Computed values

DFT (r2SCAN) gives a periodically ordered alloy containing 1 Cu_Mo per 16 Mo lattice sites in Mo [Im-3m, #229] (neutral Mo15Cu cell of symmetry Pm-3m, in tension along [100], other stresses relaxed) a true tensile stress (at 1% tensile strain) of 3.34 GPa, a true tensile stress (at 2.5% tensile strain) of 7.98 GPa, a true tensile stress (at 5% tensile strain) of 14.6 GPa, a true tensile stress (at 7.5% tensile strain) of 20.0 GPa, a true tensile stress (at 10% tensile strain) of 23.9 GPa and a true tensile stress (at 11.2% tensile strain) of 24.9 GPa. DFT (r2SCAN) gives a periodically ordered alloy containing 1 As_W per 16 W lattice sites in W [Im-3m, #229] (neutral W15As cell of symmetry Pm-3m, in tension along [100], other stresses relaxed) a true tensile stress (at 1% tensile strain) of 3.46 GPa, a true tensile stress (at 2.5% tensile strain) of 8.17 GPa, a true tensile stress (at 5% tensile strain) of 14.7 GPa, a true tensile stress (at 7.5% tensile strain) of 19.6 GPa, a true tensile stress (at 10% tensile strain) of 23.1 GPa and a true tensile stress (at 12.5% tensile strain) of 25.1 GPa.